DFT results

| crystal | space group | case | functional | computed band gap [eV] |
|---|---|---|---|---|
| monoclinic CsPdTe | C2/m, monoclinic | (010) facet, d_slab = 9.1 Å | HSE06 | 0.55 |
| hexagonal ZrAuGa | P-6m2, hexagonal | - | r2SCAN-L | 0.00 |